Calculated properties

1. one fluorine atom introduced into the amorphous W2C structure, mean over sampled cells, zero-point vibrations neglected: PBEsol on rescaled r²SCAN geometries (remark: not checked against measurements; the glass itself settled at a site, which makes this unsure; a most stable site has a host atom moved to another place, and a lower one may have been missed; the search's rougher settings may have chosen the wrong site or path; a learned potential made the glass) solution energy at the most stable site (per atom, from F2 gas) -1.77 eV
2. one fluorine atom introduced into the amorphous Ir45Ta55 structure, 1 cell, minimum-energy site, neighbor distances d(Ta) = 2.13, 2.22, 2.22 Å, excl. ZPE: RPBE on rescaled r²SCAN geometries (remark: not checked against measurements; a site's energy may be too low, if the glass itself settled; a most stable site has a host atom moved to another place, and a lower one may have been missed; a learned potential made the glass) solution energy at the most stable site (per atom, from F2 gas) -2.08 eV